Calculated properties

formula; case; theory; remark; result
interstitial Cl atom in a symmetric Mo(110)/amorphous Al2O3/Mo(110) structure; 2.6 Å from the outermost atomic plane of the electrode at interface 1, 8.9×10¹³ cm⁻²; LAK; "one site in one model; unstable Bader basins"; "Bader charge transfer from defect to electrode, in electrons gained by the electrode -0.51; qB(Cl), the net Bader charge -0.80 e"
an O vacancy in a stack of monoclinic HfO2(010) between TiN(001) electrodes with 7.5 more O per nm²; 2.1 Å from the electrode's outer plane at interface 2, at a site bonded to 2 Hf + 1 Ti, 9.4×10¹³ per cm²; LAK; one site in one model; Bader charge transfer from defect to electrode, in electrons gained by the electrode 1.01
interstitial B in a stack of orthorhombic Hf0.5Zr0.5O2 between TiN(111) electrodes with 5.6 more O per nm²; 1.6 Å from the electrode's outer plane at interface 1, 6.3×10¹³ per cm²; r²SCAN; "one site in one model; the defect moves or rebonds away from this site"; "Bader charge transfer from defect to electrode, in electrons gained by the electrode -0.19; B–O bond length, the shortest bond of the B atom 1.49 Å; qB(B), the net Bader charge -0.98 e"
N replacing O in amorphous HfO2 between tungsten (110) electrodes; interface #1, 1.1 Å from the electrode's outermost atomic layer, first shell of 1 Hf and 3 W, 8.8×10¹³/cm²; LAK; one site in one model; "Bader charge transfer from defect to electrode, in electrons gained by the electrode -0.31; qB(N), the net Bader charge -1.70 e"
O vacancy in a stack of amorphous ZrO2 sandwiched between TiN(001) electrodes; interface #1, 2.0 Å from the electrode's outermost atomic layer, first shell of 1 Ti and 3 Zr, 8.6×10¹³/cm²; LAK; one site in one model; Bader charge transfer from defect to electrode, in electrons gained by the electrode 0.87
interstitial O atom in a symmetric W(110)/amorphous Al2O3/W(110) structure; 2.2 Å from the outermost atomic plane of the electrode at interface 1, 8.8×10¹³ cm⁻²; LAK; "one site in one model; unstable Bader basins"; "Bader charge transfer from defect to electrode, in electrons gained by the electrode -1.40; qB(O), the net Bader charge -1.63 e"
interstitial F in a stack of amorphous SiO2 between Ru(0001) electrodes with 1.1 more O per nm²; 1.7 Å from the outermost atomic plane of the electrode at interface 1, 10.5×10¹³ cm⁻²; r²SCAN; one site in one model; "Bader charge transfer from defect to electrode, in electrons gained by the electrode -0.65; F–Ru bond length, the shortest bond of the F atom 2.25 Å; qB(F), the net Bader charge -0.68 e"
H replacing O in the Mo(110)/m-HfO2(010)/Mo(110) MIM stack; interface #1, 1.8 Å from the electrode's outermost atomic layer, first shell of 2 Hf and 2 Mo, 9.4×10¹³/cm²; GGA-PBEsol; "one site in one model; the defect moves or rebonds away from this site"; "Bader charge transfer from defect to electrode, in electrons gained by the electrode 0.47; qB(H), the net Bader charge -0.57 e"